We ran PBEsol on Si: silicon with 3 Au added and 1 Si removed, in charge state −1, structure f05bed and found that its E − E_initial is -0.72 eV.
When HfO2: polar orthorhombic HfO2 with 1 N, 1 Y and 1 H added, and 1 Hf and 1 O removed, in charge state −1, structure e8d128 is calculated with PBEsol, the E − E_initial is -0.44 eV.